DFT results

vdW-DF2 gives the (010) surface of SrSO3 (P21/m, no. 11) (d_slab = 10.5 Å) a conduction band minimum below the vacuum level of 2.53 eV.
GGA-PBE predicts that an isolated sheet of BN has a conduction band minimum below the vacuum level of 1.16 eV.
PBE+rVV10L predicts that the (11-20) surface of SiC3 (R3m, no. 160) (d_slab = 5.6 Å) has a conduction band minimum below the vacuum level of 4.66 eV.
GGA-PBEsol gives the (0001) surface of beta-Sn3N4 (d_slab = 8.6 Å) a conduction band minimum below the vacuum level of 5.73 eV.